Calculated properties

r2SCAN run on Ra4NpN5 [I4] finished: volume per atom = 22 Å³/atom
HSE06 run on C16H16ClNO3 [P21, #4] finished: calculated minimum direct band gap = 3.36 eV, calculated band gap including spin-orbit coupling = 3.35 eV